When an N atom (bonded to 4 Ga at 1.91 to 1.99 Å; 2.1 Å from the defect's centre; 1.5 Å into the GaN from the interface at the Ga face (0001) of GaN) at a Ga dangling bond (backed by three N) with added O (charge -1; 0.2 Å into the GaN from the interface at the Ga face (0001) of GaN) in a stack of GaN/SiO₂ heterostructure formed on the polar surfaces of GaN is calculated with r²SCAN ΔSCF on HSE06 geometries (remark: atoms' shifts narrowly missed their lab check; one small model of the interface), the N 1s binding energy shift with respect to the same atom without the defect is -0.91 eV.

We ran RPBE ΔSCF on r²SCAN+rVV10 geometries on a surface Ru atom (bonded to 9 Ru, and to Cl of the adsorbate; 1.2 Å below the adsorbate-free surface's top heavy atom) beside intact adsorbed GaCl3 on Ru(0001) surface with a 1/4 ML p(2×2) oxygen adlayer in hcp hollow sites (coverage 0.99 × 10¹⁴ cm⁻²) (remark: its lab check passed, but had no case like this; at best metastable, as a reacted form is lower) and found that its Ru 3d5/2 BE (vs. EF, one-point calibration to experiment) is 279.69 eV and its Ru 3d5/2 binding energy shift relative to the substrate peak is -0.31 eV.

When Zn_i in amorphous Ni₅₀Zr₅₀ (largest interstitial voids as initial sites, relaxed, arithmetic mean over sites) is calculated with RPBE on r²SCAN geometries (remark: the same calculation in r2SCAN missed its lab check; a learned potential made the glass; single hops understate the barrier to diffusion), the lowest single-hop migration barrier is 0.70 eV.

We ran r²SCAN molecular dynamics on one impact of a neutral 25 eV He atom on F/Si(100) at a coverage of 13.5 atoms/nm² (starting from the clean p(2×2) buckled-dimer surface) (perpendicular impact on a slab at 0 K, lateral offsets of 0.72 Å from F lying 1.0 Å above the uppermost host atom and 1.81 Å from Si lying 0.2 Å below it, depth positive below that atom) (remark: one trajectory, not a mean) and found that its increase in potential energy at t = 0.4 fs is 0.01 eV, its increase in potential energy at t = 2.2 fs is 0.08 eV, its increase in potential energy at t = 4.1 fs is 1.00 eV, its increase in potential energy at t = 6 fs is 6.99 eV, its increase in potential energy at t = 8.6 fs is 5.92 eV and its increase in potential energy at t = 10.8 fs is 1.99 eV.

We ran optB88-vdW//rev-vdW-DF2 on iodine transfer from cyclo[CH(SiI₂)CHCHCHCH]* to the mixed Si–Ti-terminated C54-TiSi₂(131) surface (axes a < b < c), giving cyclo[CH(SiI)CHCHCHCH]* + I* (remark: the same calculation in rev-vdW-DF2 missed its lab check) and found that its activation energy (Ea) relative to the adsorbed reactant state is 0.25 eV.

We ran HSE06 on r²SCAN+rVV10 geometries on wurtzite ZnS alloyed with Ca at 8.33% of the cation sites (0 GPa, one Zn₄₄Ca₄S₄₈ quasirandom supercell, lowest of the unconstrained ferroelectric switching paths found, 48 formula units) (remark: not checked against measurements) and found that its activation barrier for ferroelectric switching is 64.6 meV per formula unit.

When Ga(CH₃O)₂F + CH₃OH → Ga(CH₃O)₃ + HF (gas-phase protonolysis) is calculated with ωB97X-D3(BJ), the ΔrS(298 K, 1 bar) is -14.9 J/(mol K) and the ΔZPE of reaction is -6.6 kJ/mol.

When the tungsten recoil atom in tungsten selenide WSe₂ (2H phase, Se coordination 6, 150 atoms, 0 K, r2SCAN+rVV10 a and c, Miller-Bravais recoil direction [0.69 0.31 -1 -0.51], 31° from the nearest bond, impact parameter 1.3 Å relative to the Se atom 2.2 Å ahead, one trajectory, recoil energy 27.1 eV) is calculated with r²SCAN molecular dynamics, the ΔE_pot at 96.69 fs (relative to the pristine crystal) is 19.65 eV, the ΔE_pot at 139.27 fs (relative to the pristine crystal) is 18.52 eV, the ΔE_pot at 209.97 fs (relative to the pristine crystal) is 18.70 eV, the ΔE_pot at 315.87 fs (relative to the pristine crystal) is 16.71 eV, the ΔE_pot at 476.4 fs (relative to the pristine crystal) is 15.84 eV and the ΔE_pot at 707.81 fs (relative to the pristine crystal) is 14.99 eV.

We ran HSE06 on gallium vacancy in the vicinity of the interface between a pseudomorphic Al₀.₂₅Ga₀.₇₅N layer and GaN(0001) (1.6 Å deep in GaN from interface 2, the N-polar (0001̄) face of GaN in contact with Al₀.₂₅Ga₀.₇₅N, 4-fold N coordinated) (remark: one site in one model; the defect moves or rebonds away from this site) and found that its M_tot (spin) for charge state +2 is 1 μ_B, its d(N–N), shortest across the vacancy in the +2 charge state is 1.42 Å and its maximum on-site spin moment from Hirshfeld partitioning, on N, charge state +2 is 0.42 μ_B.

We ran HSE06 on interstitial O near the interface of amorphous Al2O3 on amorphous In3GaZn2O8 (2.9 Å into the amorphous Al2O3 from interface 2, bonded to 2 Al + 1 In at charge +2, bonded to 2 Al + 1 Zn at charge -2) (remark: one site in one model; the defect moves or rebonds away from this site) and found that its M_tot (spin) for charge state +1 is 1 μ_B, its nearest-neighbour distance of the O atom (O–Al), q = +1 is 1.730 Å, its IAO charge of the O atom, charge state +1 is -0.88 e and its maximum on-site spin moment from Hirshfeld partitioning, on O, charge state +1 is 0.53 μ_B.

We ran rev-vdW-DF2 on r²SCAN+rVV10 geometries on the reaction P=O + H2 → P(H)-OH of one molecule with one P=O bond in borophosphosilicate glass with a 3:2:14 molar ratio of boron to phosphorus to silicon (model composition Si₂₈B₆P₄O₇₅) (at one 1.46 Å bond picked for a low transition state, with the attacked P bonded to O at 1.46, O at 1.55, O at 1.57 and O at 1.57 Å, and the double bond's O to 1 P) (remark: the same calculation in r2SCAN+rVV10 missed its lab check on reaction energies; the glass is a bond-switching model) and found that its energy of the product minus that of the free molecule plus the empty glass is 0.96 eV.

When a single Cl atom adsorbed on Mo(211) is calculated with transition-state theory on r²SCAN+rVV10 (remark: this method missed its lab check on barriers; the slab's magnetism may be an artefact), the site-to-site jump frequency per path along the easiest direction at 25 °C is 9200 s⁻¹, the site-to-site jump frequency per path along the easiest direction at 100 °C is 520000 s⁻¹, the site-to-site jump frequency per path along the easiest direction at 250 °C is 5.2e+07 s⁻¹ and the site-to-site jump frequency per path along the easiest direction at 400 °C is 6.7e+08 s⁻¹.